Computed values

Crystal, Symmetry, Functional, Bulk modulus B [GPa]
Ba₂AlSbO₆, "Fm-3m, No. 225", PBEsol, 161
Be2Cd2S3Te, R3m, PBEsol, 65
LaYAgZn, P4mm, PET-MAD-S 1.6 (machine-learned potential), 54
Mg₂HgZnTe₃Se, "Pm, No. 6", PBEsol, 43
MgBe2N2, P-3m1, PET-OMAD-S (machine-learned potential), 190
YCuGe, P63mc, HSE06, 85
MgBe₂S₃, "Cc, No. 9", r2SCAN, 83
YInS₂, "R-3m, No. 166", optB88-vdW, 47
GaAl₃P₂Sb₂, "R3m, No. 160", GAM, 56
LiInS₂, "R3m, No. 160", PBEsol, 37
CaMg₃Se₄, "Cm, No. 8", PBEsol, 39
MnHg₃Se₄, "P-42m, No. 111", PBEsol, 52